formula	symmetry	case	theory	result
Ta3Mn2Ag	P4/mmm	-	DFT-r2SCAN	average DOS within approximately ±0.2 eV of the Fermi level 0.663 states/eV per atom; G_VRH 82.92 GPa; modulus of elasticity (Hill average) 219.1 GPa; elastic stiffness coefficient c11 363.8 GPa; elastic stiffness coefficient c12 127.7 GPa; elastic stiffness coefficient c13 151.4 GPa
Zr3Rh2Ga4	P-6	at a pressure of 4 GPa	r²SCAN+SOC	average DOS within approximately ±0.2 eV of the Fermi level 0.325 states/eV per atom